Ba3Ta2O7 (space group I4/mmm), neutral Ta vacancy, 24-atom cell, from the pure elements / TM (remark: doubtful: it includes the strain energy of another functional's geometry) / formation energy E_f: 4.38 eV
PtTi2ScN (space group I4/mcm), neutral missing platinum atom, 30-atom supercell, elemental reference states / DFT-PBEsol / formation energy E_f: 4.20 eV